r2SCAN with half a core hole predicts that an O atom (neighbours Zn at 1.88 Å (which has 4 O), Zn at 1.98 Å (4 O), Zn at 2.01 Å (4 O), In at 2.27 Å (5 O)) in amorphous In-Ga-Zn-O (In:Ga:Zn = 1:1:2) (sample 7, generated by quenching, no defect introduced, smeared by 1 eV, energy axis anchored to the peak position measured for ZnO) (remark: such values missed their lab check; a learned potential made the glass) has an O K-edge XANES peak energy (peak 5 of 5) of 546.5 eV.
r2SCAN with half a core hole predicts that an O atom (neighbours Ga at 1.89 Å (which has 5 O), In at 2.11 Å (5 O), In at 2.14 Å (5 O), In at 2.36 Å (6 O)) in amorphous indium gallium oxide with an atomic In:Ga ratio of 1:2 (sample 4, generated by quenching, no defect introduced, smeared by 1 eV, energy axis anchored to the peak position measured for ZnO) (remark: such values missed their lab check; a learned potential made the glass) has an O K-edge XANES peak energy (peak 5 of 5) of 545.2 eV.
r2SCAN with a full core hole predicts that an O atom (neighbours In at 1.99 Å (which has 5 O), In at 2.07 Å (5 O), In at 2.11 Å (5 O)) in amorphous indium zinc oxide with an atomic In:Zn ratio of 5:1 (sample 2, generated by quenching, no defect introduced, smeared by 1 eV, energy axis anchored to the peak position measured for ZnO) (remark: such values missed their lab check; a learned potential made the glass) has an O K-edge XANES peak energy (peak 5 of 5) of 544.9 eV.